GdSmO2Cl2 (P4mm) was studied in r2SCAN meta-GGA, where its VB1–VB2 splitting in the spin channel of the VBM equals 0.00 eV. Mg8Sc3 (R-3m) was studied in r2SCAN meta-GGA, where its average atomic basin volume of scandium from Bader analysis equals 22.2 Å^3 and its average atomic basin volume of magnesium from Bader analysis equals 21.9 Å^3. Within r2SCAN meta-GGA, Al6Zr5Sc (Immm) is found to have an E_form of -0.47 eV per atom. Within r2SCAN+U, NpFe2Ba3O9 (P-3m1) is found to have an E above hull of 0.0 meV/atom and a D_calc of 7.19 g/cm^3. Within r2SCAN+U, Ca5CoO6 (C2/m) is found to have a C46 of -4.6 GPa. Within r2SCAN+U+rVV10, HgCu2Cs3Cl9 (P-3m1) is found to have a magnitude of the spin contribution to the copper magnetic moment in the presence of SOC of 0.26 Bohr magnetons and a total spin magnetic moment with spin-orbit coupling of 0.97 μB per formula unit. Within r2SCAN meta-GGA, Cu3PtSr2As4 (P-4m2) is found to have an As 4p orbital occupancy per atom of 4.1 and an As 4p-band center vs. EF (occupied states) of -3.68 eV. Y3CaS4 (I4/mmm) was studied in r2SCAN meta-GGA, where its (ρλ)_max (worst transport axis) equals 29.9 ×10⁻¹⁶ Ω m². ordered Pd3In0.75Al0.25 (P4/mmm) was studied in r2SCAN meta-GGA, where its unscreened Drude plasma energy equals 4.96 eV, its minimum principal-axis bare plasma energy ħω_p,min equals 4.74 eV, its localized surface plasmon resonance quality factor −ε1/ε2 at 633 nm equals 0.31, its opaque-surface solar absorptance α_sol equals 36 %, its daylight transmission at 10 nm thickness equals 19 % and its hyperbolic window width equals 0.00 eV. Mn2NbV3P6O24 (P1) was studied in r2SCAN+U, where its hole mass 3° off [011] equals 19 m₀. AlBaRbH6 (F-43m) was studied in HSE06 hybrid DFT, where its calculated band-gap energy equals 3.94 eV. Within r2SCAN+rVV10, TlK3S3 (C2/m) is found to have a centroid of the occupied S 3p PDOS (E_VBM = 0) of -0.85 eV. Within r2SCAN meta-GGA, Au4CuSi (P4/mmm) is found to have an average atomic basin volume of copper from Bader analysis of 11.0 Å^3, an average atomic basin volume of gold from Bader analysis of 21.0 Å^3 and an average atomic basin volume of silicon from Bader analysis of 10.8 Å^3. Within r2SCAN meta-GGA, Ti5C4O (C2/m) is found to have a C46 of 2.7 GPa. Mn2PbBr6 (C2/m) was studied in r2SCAN+U+rVV10 shifted to the HSE06 gap, where its direct absorption onset at α = 1 μm⁻¹ equals 4.25 eV, its calculated energy difference ΔE (absorption onset minus band gap) equals 0.53 eV, its direct absorption onset at α = 10 μm⁻¹ equals 4.60 eV, its direct absorption coefficient at 589 nm equals 0.00 per μm and its photovoltaic efficiency limit of a 0.5 μm film from direct optical transitions equals 0.0 %. Within r2SCAN meta-GGA, ScAsO4 (Cmcm) is found to have a magnitude of CQ(As) of 39.1 MHz and a position of the highest-frequency peak in the arsenic NQR spectrum of 20.6 MHz. MnPdRhS4 (Imma) was studied in r2SCAN meta-GGA, where its volume per atom equals 17.4 Å^3/atom. Within r2SCAN meta-GGA, CuFeYGe2 (I-4m2) is found to have an average atomic basin volume of yttrium from Bader analysis of 15.7 Å^3, an average atomic basin volume of iron from Bader analysis of 13.9 Å^3, an average atomic basin volume of copper from Bader analysis of 14.2 Å^3 and an average atomic basin volume of germanium from Bader analysis of 20.1 Å^3. In2ZnMgSr (I-4m2) was studied in r2SCAN meta-GGA, where its reflectance at a wavelength of 450 nm equals 52 %, its reflectance at a wavelength of 550 nm equals 61 %, its reflectance at a wavelength of 633 nm equals 57 % and its reflectance at a wavelength of 650 nm equals 57 %. LiTl2AgSe4 (I-4) was studied in r2SCAN+rVV10, where its Bader partial charge averaged over Li sites equals 0.88 e, its Bader partial charge averaged over Tl sites equals 0.76 e, its Bader partial charge averaged over Ag sites equals 0.32 e and its Bader partial charge averaged over Se sites equals -0.68 e. Within r2SCAN meta-GGA, IrCa2Li2O6 (C2/m) is found to have an electron DOS mass mde of 13 m₀, a CB effective density of states at 300 K of 1.2e+21 per cm³, an energy difference from the first conduction band to the next with the same spin of 0.02 eV, a hole mass of 12 m₀, a DOS effective mass m*_DOS (holes) of 9.2 m₀ and a valence-band effective DOS at 300 K of 7e+20 per cm³. Within r2SCAN meta-GGA, AlGa3Zn (P-1) is found to have a reflectance at a wavelength of 450 nm of 87 %, a reflectance at a wavelength of 550 nm of 85 %, a reflectance at a wavelength of 633 nm of 83 % and a reflectance at a wavelength of 650 nm of 83 %. Within r2SCAN+U, Sc3MnO7 (P21) is found to have a modulus of elasticity in shear of 95.8 GPa, a modulus of elasticity of 245 GPa, a Poisson's ratio of 0.28, a D_calc of 4.27 g/cm^3, a bulk modulus of 183 GPa and a universal anisotropy index A^U of 0.11. RaEuHfSnO6 (F-43m) was studied in r2SCAN meta-GGA, where its Bader partial charge averaged over Ra sites equals 1.60 e, its Bader partial charge averaged over Eu sites equals 1.61 e, its Bader partial charge averaged over Hf sites equals 2.68 e, its Bader partial charge averaged over Sn sites equals 2.57 e and its Bader partial charge averaged over O sites equals -1.41 e. Ag4Te2Se (C2/m) was studied in HSE06 hybrid DFT, where its calculated electronic band gap Eg with SOC included equals 0.00 eV. Within r2SCAN meta-GGA, B32 CdLi is found to have an interband ε2 at 3 eV of 7.9 and an interband ε2 at 5 eV of 2.4. Within r2SCAN meta-GGA, CrTlAsO6 (C2) is found to have a Tl 6s orbital occupancy per atom of 0.8, a centroid of the occupied Tl 6s PDOS (E_VBM = 0) of -6.40 eV, a Tl 6p orbital occupancy per atom of 0.7, a centroid of the occupied Tl 6p PDOS (E_VBM = 0) of -4.63 eV, a Cr 3d orbital occupancy per atom of 3.9 and a centroid of the occupied Cr 3d PDOS (E_VBM = 0) of -3.14 eV. Within r2SCAN meta-GGA, RhVMg (P4/nmm) is found to have an unscreened Drude plasma energy of 2.71 eV, a minimum principal-axis bare plasma energy ħω_p,min of 1.16 eV, an energy of the lowest plasmon mode of 11.01 eV, a localized surface plasmon resonance quality factor −ε1/ε2 at 633 nm of 0.23, an opaque-surface solar absorptance α_sol of 36 % and a daylight transmission at 10 nm thickness of 16 %. Within r2SCAN+rVV10, YAgCsCl6 (C2) is found to have an E_form of -1.90 eV per atom. Within r2SCAN+rVV10, TiSbS3 (Pnma) is found to have a minimum Ti–S interatomic distance of 2.38 Å and a minimum Sb–S interatomic distance of 2.51 Å. Zr2Pd2Al (C2/c) was studied in r2SCAN meta-GGA, where its Zr 4d PDOS at EF (states/eV/Zr atom) equals 1.23, its Pd 4d PDOS at EF (states/eV/Pd atom) equals 0.22 and its Al 3p PDOS at EF (states/eV/Al atom) equals 0.46. Within r2SCAN+rVV10, the 119Sn Mössbauer spectrum of NiPaSn2S5 (Cmc21) is found to have an average isomer shift relative to CaSnO3 or SnO2 of 3.58 mm/s.